DFT results

Within rev-vdW-DF2, bond scission in adsorbed AlH(N(CH₃)₂) giving the adsorbates Al(N(CH₃)₂) and H on CoAl(110) with mixed Al/Co termination is found to have a stretched Al-H bond length in the TS geometry (bond breaking) of 2.31 Å, a transition-state imaginary-mode wavenumber with immobile slab atoms, sign dropped of 398 1/cm and a Q_ads^TS (Bader, net) of 0.67 e.
Within scalar-relativistic r2SCAN, an isolated He⁰–Sb⁰ atom pair (lowest electronic state found, unrestricted calculation) is found to have a number of unpaired electrons (nα − nβ) at r = 0.8 Å of 1, a number of unpaired electrons (nα − nβ) at r = 0.9 Å of 1, a number of unpaired electrons (nα − nβ) at r = 1 Å of 1, a number of unpaired electrons (nα − nβ) at r = 1.1 Å of 1, a number of unpaired electrons (nα − nβ) at r = 1.2 Å of 1 and a number of unpaired electrons (nα − nβ) at r = 1.3 Å of 1.